{"formula": "MgLaCuP₂", "sg": "#156", "xc": "r2SCAN+SOC", "mean electron effective mass [m_e]": 0.53}